Simulation summary

GdZnAsO [P4/nmm] by HSE06 hybrid DFT => calculated energy gap 1.78 eV
InGa3O6 [Cm] by r2SCAN meta-GGA => compression modulus 164 GPa
TiSb2 [I4/mcm] by the Boltzmann equation for a metal (r2SCAN, scaled by Ziman's formula, with PBEsol's spin-orbit correction) => ρ_ph(77 K) from Ziman's formula (r2SCAN, with any SOC correction) 8.88 μΩ·cm
Zn2Sn2SbAs3 [C2] by HSE06 hybrid DFT => calculated smallest direct gap 0.51 eV
RbTbSe2 [R-3m] by Meep, on r2SCAN with the gap of HSE06 => extinction ratio of the wire grid at 365 nm 2.1 dB, WGP transmittance at 365 nm 94 %
BaAg4Ge2 [Cmmm] by r2SCAN meta-GGA => relative spread of the superconducting gap over the Fermi surface (r2SCAN, with any SOC correction) 35 %, intrinsic London penetration depth from r²SCAN, with any correction for spin-orbit coupling 48 nm, ξ_clean (r²SCAN, incl. spin-orbit coupling correction, if any) 519 nm, λ_ep⟨(ħω)²⟩ in r²SCAN, including any correction for spin–orbit coupling 84 meV², α²F-weighted log-average phonon energy from r2SCAN, including any correction for SOC 9.1 meV, defect-free depairing current density j_dp 8.4 MA/cm²
SrTa4O11 [P6322] by HSE06 hybrid DFT => calculated smallest direct gap 5.24 eV, calculated fundamental gap including spin–orbit effects 4.91 eV
(0001) ZnAl4As4Se surface [R3m] by r2SCAN meta-GGA (remark: may be polar) => surface energy per unit area 1.02 J/m2
Nb3AuAl3 [Cmcm] by r2SCAN meta-GGA => heat of formation -0.27 eV atom⁻¹
thortveitite-type In2Ge2O7 [C2/m] by AMSET without the carriers' screening of phonons (r2SCAN's bands fitted to HSE06's, with spin-orbit coupling) => POP share of the total electron scattering rate at 900 K (pure crystal) 99 %, AMSET n-type PF_best/PF_worst at 900 K and the optimal doping for the best axis 1.1, n-type PF_max at 900 K (AMSET, best axis) 1.5 μW/(cm K²), electron conductivity σ_n at 900 K (10¹⁹ electrons/cm³, AMSET) 11 S/cm, AMSET carrier mobility at an n-type doping level of 10¹⁹ cm⁻³ and T = 900 K 7 cm²/Vs
Ba3TiO5 [I4/mcm] by an optimally tuned hybrid (PBE-based) => short-range HFX fraction α_SR (tuned) 23.2 %, spatial spread of the Wannier orbital on which the hybrid functional is tuned 1.83 Å²
CaLaMgTaO6 [P21] by r2SCAN meta-GGA => ρ_calc 6.46 g/cm^3, ΔE vs. competing phases -27 meV atom⁻¹, cohesive energy per atom 6.68 eV atom⁻¹
LiWP2O7 [C2] by r2SCAN+U => V/N 11.3 Å3/atom
ZnMnTe2 [P-4m2] by r2SCAN+rVV10 => magnetic moment 0.00 μB per atom
HgBeS2 [I-42d] by AMSET without the carriers' screening of phonons (r2SCAN's bands fitted to HSE06's, with spin-orbit coupling) => polar optical phonon (POP) fraction of intrinsic hole scattering at 600 K 98 %, AMSET peak σS² along the most favorable axis divided by σS² along the least favorable axis at equal p-type doping and 600 K 1.1, p-type PF_max (AMSET, best axis, 600 K) 10.0 μW/(cm K²), electrical conductivity σ computed with AMSET for 10¹⁹ cm⁻³ hole doping at 600 K 7 S/cm, hole drift mobility μ computed using AMSET at a carrier density of 10¹⁹ cm⁻³ and 600 K 4 cm²/Vs
Bi3InO7 [C2221] by HSE06 hybrid DFT => calculated smallest direct gap 0.53 eV
Nb3Pd [Pm-3n] by r2SCAN meta-GGA => heat of formation -0.16 eV atom⁻¹
CuSe2 [Pa-3] by r2SCAN meta-GGA => compression modulus 72 GPa
SrCa5O6 [C2/m] by r2SCAN meta-GGA => r2SCAN-BTE κ_l ∥ a at 300 K 9.18 W m-1 K-1, b-axis κ_l at T = 300 K obtained by solving the BTE with the r²SCAN functional 8.25 W m-1 K-1, c-axis κ_lat at 300 K from first-principles Boltzmann transport (r²SCAN) 9.47 W m-1 K-1, phonon mean free path at 50% cumulative lattice thermal conductivity at 300 K (BTE, r2SCAN) 47.7 nm, isotopically pure average lattice thermal conductivity at 300 K (r2SCAN, BTE) 8.99 W m-1 K-1, 4ph scattering rate Γ_4ph normalised by the total rate for heat-carrying modes at 300 K (BTE with r2SCAN force constants) 6.9 %
BaSrCu2O4 [P4/mmm] by r2SCAN+U (remark: without scattering by spins) => r2SCAN+U phonon thermal conductivity in the a direction at 300 K from Boltzmann transport theory 8.42 W m-1 K-1, κ_lat,b (300 K, BTE, r²SCAN+U) 8.42 W m-1 K-1, κ_L along c at 300 K (r2SCAN+U, phonon BTE) 3.66 W m-1 K-1, maximum directional κ_L at 300 K from the r2SCAN+U phonon Boltzmann transport equation 8.42 W m-1 K-1, orientation-averaged κ_ph at 300 K with all elements monoisotopic (Boltzmann transport, r2SCAN with a Hubbard U correction) 6.88 W m-1 K-1
FeAlSi [I4mm] by r2SCAN meta-GGA (remark: the magnetic order is undecided) => magnetic moment 0.00 μB per atom
Zr3TiO8 [P-43m] by r2SCAN meta-GGA => magnetic moment 0.00 μB per atom
BaIn4Te7 [Pmn21] by r2SCAN+rVV10 => G 5 GPa, modulus of elasticity 14 GPa
Ni4InSb [Cmcm] by r2SCAN+rVV10, from the optical spectrum => ω_p,intra 3.28 eV
CdSn2Sb2 [R-3m] by r2SCAN+rVV10 => calculated energy gap 0.00 eV
Lu(SeO3)Cl [Pnma] by r2SCAN meta-GGA => r2SCAN-BTE κ_l ∥ a at 300 K 1.24 W m-1 K-1, b-axis κ_l at T = 300 K obtained by solving the BTE with the r²SCAN functional 3.78 W m-1 K-1, c-axis κ_lat at 300 K from first-principles Boltzmann transport (r²SCAN) 2.19 W m-1 K-1, phonon mean free path at 50% cumulative lattice thermal conductivity at 300 K (BTE, r2SCAN) 20.6 nm, isotopically pure average lattice thermal conductivity at 300 K (r2SCAN, BTE) 2.43 W m-1 K-1, 4ph scattering rate Γ_4ph normalised by the total rate for heat-carrying modes at 300 K (BTE with r2SCAN force constants) 19.8 %
CaGe3Se4 [Pm] by HSEsol => calculated energy gap 0.82 eV
zeta-Ti4N3 by r2SCAN meta-GGA => ρ_calc 5.19 g/cm^3, ΔE vs. competing phases 21 meV atom⁻¹, cohesive energy per atom 6.48 eV atom⁻¹, electronic DOS g(E_F) 0.50 per eV per atom
ScAgAl2 [Pnma] by r2SCAN meta-GGA => G 60 GPa, modulus of elasticity 148 GPa
CuNiMnO4 [P4322] by r2SCAN+U => magnetic moment 0.57 μB per atom
Tl4Mg3F10 [I4/mmm] by HSE06+D3 => calculated energy gap 4.59 eV
CuAu-ordered GaAlN2 [P-4m2] by full matrix elements in PBEsol, on HSE06's bands => full-matrix-element electron mobility 1000 cm²/Vs